Computed values

## Pt3Zn3Ge2 (Pm), Al substituting for Zn (next to 5 Pt and 1 Zn), 1 in 12
DFT-r2SCAN results
DOS within ~0.4 eV of E_F: 0.308 states/eV per atom

## CoPdSi (P-62m), Al substituting for Si (next to 6 Co and 3 Pd), 1 in 9
DFT-PBEsol results
DOS within ~0.4 eV of E_F: 0.809 states/eV per atom
spin polarisation of the electronic states near the Fermi level: -31.68 %
maximum atom-resolved spin moment: 0.633 μB

## ordered Hf0.5Ti0.5O2 (P2/c, no. 13)
PBE0 results
calculated bandgap: 5.3 eV
experiment: Hf0.5Ti0.5O2 (orthorhombic, Pbcn): optical gap 3.42 eV (film, annealed, indirect allowed transition, XPS Hf:Ti 0.38:0.62, optical absorption)

## K (Im-3m), (111) surface, 12.1 Å film
revPBE results
DOS within ~0.2 eV of E_F: 0.615 states/eV per atom